DFT results

According to HSE06 on r2SCAN geometries, Zn2SnO4 (P4122) with Ti on 12.5% of the Zn sites (3.1×10²¹ cm⁻³) (periodic array of neutral dopants, site beside 6 O, at the undoped r2SCAN lattice, no spin-orbit coupling) (remark: this method missed its lab check) has a conduction-electron optical mass m_opt of 0.599 m₀ and a ħω_p of 2.67 eV.

At the LAK on r2SCAN geometries level, wz-CdS (P6_3mc) with Ga substituting on 6.25% of the Cd sites, 1.2×10²¹ cm⁻³ (neutral dopants in a periodic supercell, lattice constants fixed at the undoped r2SCAN+rVV10 values, without SOC) (remark: the same calculation in HSE06 missed its lab check; the mass is rough, as the band is strongly mixed) shows a conduction-electron optical mass m_opt of 0.505 m₀ and a ħω_p of 1.85 eV.

According to HSE06 on r2SCAN geometries, InSb (F-43m) with Sn replacing 3.12% of the In atoms (4.5×10²⁰ cm⁻³) (neutral dopants in a periodic supercell, lattice constants fixed at the undoped r2SCAN+rVV10 values, without SOC) (remark: this method missed its lab check; the sampled k-points may miss some valleys) has a conduction-electron optical mass m_opt of 0.165 m₀ and a ħω_p of 1.94 eV.

According to TASK on r2SCAN geometries, cubic SrTiO₃ (Pm-3m) containing 6.2×10²⁰ cm⁻³ substitutional W on Ti sites (3.7% site fraction) (periodic charge-neutral doping, pristine r2SCAN lattice constants, SOC not included) (remark: the same calculation in HSE06 missed its lab check; the mass is rough, as the band is strongly mixed) has a conduction-electron optical mass m_opt of 0.766 m₀ and a ħω_p of 1.50 eV.

According to LAK on r2SCAN geometries, hexagonal ZnO (P63mc) with Bi substituting for 6.25% of the Zn atoms (2.6×10²¹ cm⁻³) (periodic charge-neutral doping, pristine r2SCAN lattice constants, SOC not included) (remark: the same calculation in HSE06 missed its lab check; the mass is rough, as the band is strongly mixed) has a conduction-electron optical mass m_opt of 0.749 m₀ and a ħω_p of 2.21 eV.

At the TASK on r2SCAN geometries level, Zn₂SnO₄ (P₄₁₂₂) doped with 3.1×10^21 cm^-3 In on Zn sites (12.5% substitution) (ordered array of neutral impurities, 4 nearest-neighbor O, pure host's r2SCAN lattice, local symmetry 2, spin-orbit coupling neglected) (remark: the same calculation in HSE06 missed its lab check; another form is close in energy, and other methods may prefer it) shows a conduction-electron optical mass m_opt of 0.596 m₀ and a ħω_p of 2.67 eV.

At the LAK on r2SCAN geometries level, InGaZnO4 (R3m) with Ti on 25% of the Zn sites (3.1×10²¹ cm⁻³) (crystal with Ga and Zn in separate layers, periodic array of neutral dopants, at the undoped r2SCAN lattice, site symmetry m, no spin-orbit coupling) (remark: the same calculation in HSE06 missed its lab check; another form is close in energy, and other methods may prefer it) shows a conduction-electron optical mass m_opt of 0.656 m₀ and a ħω_p of 2.54 eV.